Calculated properties

At the r²SCAN+U+rVV10 level, F1 H1 Mn1 O1 (R3m) shows a valence-band separation Ev1 − Ev2 within the VBM spin channel of 0.02 eV.
According to DFT (r2SCAN), Bi1 O3 Y1 (C2/m) has an n-type DOS effective mass of 1.3 m0, a Nc at 300 K of 3.7e+19 cm^-3, a ΔE to next CB of 0.17 eV, an effective mass of a hole (m*h) of 2.5 m0, a hole DOS effective mass of 4.5 m0 and a 300 K effective density of valence-band states NV of 2.4e+20 cm^-3.
According to r²SCAN+U, Hg1 I6 Tl2 U1 (P1) has a hole eff. mass (17° from [1−11]) of 2.6 m0, a hole eff. mass (14° from [011]) of 5.5 m0 and a hole eff. mass (10° from [10−1]) of 8.4 m0.
At the DFT (r2SCAN) level, La1 Np2 O9 Rb3 (P-3m1) shows an E_above_hull of 22 meV atom⁻¹, a crystal binding energy relative to isolated atoms of 5.63 eV per atom, a density of 6.69 g/cm3 and a formation enthalpy with spin-orbit coupling of -2.968 eV per atom.
At the DFT (r2SCAN) level, K2Mo2O3(O2)4·4H2O (P-1) shows an E_above_hull of 109 meV atom⁻¹, a crystal binding energy relative to isolated atoms of 4.03 eV per atom and a density of 2.71 g/cm3.
At the DFT (r2SCAN) level, Al1 Au2 Ge1 La1 (P4/nmm) shows an Im ε_inter at ħω = 0.5 eV of 52, an Im ε_inter at ħω = 0.75 eV of 34, an Im ε_inter at ħω = 1 eV of 25, an Im ε_inter at ħω = 1.25 eV of 15, an Im ε_inter at ħω = 1.5 eV of 14 and an Im ε_inter at ħω = 2 eV of 15.
According to DFT (r2SCAN), Ca3Ni8Pd (R-3m) has a Ca-3d N(EF) per eV per Ca atom of 0.16, a Ni-3d N(EF) per eV per Ni atom of 0.68 and a Pd-4d N(EF) per eV per Pd atom of 0.18.
At the DFT (r2SCAN) level, Ir4 Si2 Sr1 (P4_2/mnm) shows a Sr-4d N(EF) per eV per Sr atom of 0.13, an Ir-5d N(EF) per eV per Ir atom of 0.54 and a Si-3p N(EF) per eV per Si atom of 0.14.